| Compound | Space group | System | Method | Theoretical band gap [eV] | experimental value |
|---|---|---|---|---|---|
| In2GaNSb2 | P3m1, no. 156 | (11-20) in-plane biaxial strain of +3%, no out-of-plane cell relaxation | LDA | 0.00 | - |
| Y2Si3 | Fdd2 | on the lattice of Sc2Si3 | HSE06 | 0.00 | - |
| BaO | P6_3/mmc, no. 194 | initialized in the wurtzite phase | HISS+SOC | 4.03 | BaO (Fm-3m): band gap 4.2 eV (single crystal) |
| CsRbHCl | R3m, no. 160 | -0.8% equibiaxial strain in (0001) | GW (G0W0@PBE) | 5.46 | - |
| IrRhZnSn | F-43m | - | PBEsol | 0.00 | - |
| Cs2KCuF6 double perovskite | - | -1.6% equibiaxial strain in (111) | GW (G0W0@HSE06) | 6.68 | - |
| NiPt | R-3m, no. 166 | - | r2SCAN | 0.00 | Pt0.5Ni0.5 (alloy, disordered fcc, Fm-3m): band gap 0 eV (a metal, no gap) |
| SiGe | Pmma | +3% biaxial strain in the (010) plane | LDA (VWN) | 0.00 | Si0.5Ge0.5 (alloy, amorphous): optical gap 1.43 eV (film, hydrogenated a-Si,Ge:H, about 50 at.% Ge, magnetron sputtered, Tauc plot) |